First-principles data

* non-crystalline InGaZnO₄ formed by cooling at 3 kelvin per picosecond, In atom (neighbours O at 2.12, 2.12, 2.16, 2.16, 2.18 and 2.57 Å; nearest metal Ga at 2.86 Å; 4.51 Å from the defect) at an O vacancy (charge +1; the missing O was bonded to 1 In, 1 Ga and 2 Zn; nearest metals Ga at 1.9 Å, Zn at 2.0 Å, Zn at 2.3 Å, In at 2.5 Å and Zn at 3.0 Å): r²SCAN (remark: a learned potential made the glass; this form is never the stable one in HSE06) s-orbital spin population in the atom's PAW sphere 0.003 electrons, p-orbital spin population in the atom's PAW sphere 0.001 electrons, net spin of d character in the atom's projector augmented-wave sphere 0.000 electrons